Calculated properties

Sc2GaN3 in P-3m1 (-2.4% uniaxial strain along [11-20]) was studied in PET-MAD-S 1.6 (machine-learned potential), where its minimum optical phonon frequency ω_min at the Γ point (imaginary modes negative) equals 83.31 cm⁻¹.
LiPdAl2 in Fm-3m was studied in WC, where its minimum optical phonon frequency ω_min at the Γ point (imaginary modes negative) equals 194.1 cm⁻¹.
Within GGA-PBEsol, MgLi2 in Fd-3m (remark: doubtful) is found to have a minimum optical phonon frequency ω_min at the Γ point (imaginary modes negative) of 67.87 cm⁻¹.
Within GGA-PBEsol, Al4P2AsSb in Pmm2 (-1% biaxial strain in the (010) plane) is found to have a minimum optical phonon frequency ω_min at the Γ point (imaginary modes negative) of 66.05 cm⁻¹.